r2SCAN with semicore states gives an O atom (bonded to 2 In, 1 Ga and 1 Zn at 1.85 to 2.25 Å) in amorphous InGaZnO₄ with a low mass density of 5.24 g cm⁻³ (pristine, quenched model 7) (remark: such values missed their lab check; a learned potential made the glass) a ¹⁷O NMR quadrupolar coupling parameter C_Q of -1.99 MHz.